Simulation summary

HfSiAs [P4/nmm], (001) surface; DFT-r2SCAN; vacuum work function: 5.12 eV